Computed values

Crystal	Symmetry	Case	Method	Volume [Å³/atom]
cubic GaAuHf	F-43m	+3% (001) biaxial strain	TM	20.2
rhombohedral VTaNb2C4	R-3m	-	r2SCAN+SOC	10.7
tetragonal Ni2PdPtSi2	P4mm	+1.6% strain applied along the [001] axis	MACE-MPA-0 (machine-learned potential)	12.9
La2ScGe2	Immm	-	DFT (PBEsol)	25.4
hexagonal GaB2	P6/mmm	-	DFT (PBEsol)	9.3
NaRhTe2	R-3m	-	HISS	25.2
AgSn4	Ccce	-	SevenNet-0 (machine-learned potential)	26.9
SrMgCdInSn	C2	-	HSE06 hybrid DFT	27.8